We ran r2SCAN+rVV10 on the polar Pca2₁ phase of ZrO<sub>2</sub> with 3.12 cat.% Zn and compensating vacancies on 1.56% of O sites (polar-phase (111) in-plane lattice, ε<sub>∥</sub> = -2%, this phase in its lowest-energy epitaxial orientation, single quasirandom Zr<sub>31</sub>ZnO<sub>63</sub> supercell) and found that its ECN(Zn) is 4.9, its mean bond length of zinc atoms is 2.066 angstrom, its ECN(Zr) is 6.7, its mean bond length of zirconium atoms is 2.130 angstrom, its ECN(O) is 3.4 and its mean bond length of oxygen atoms is 2.128 angstrom.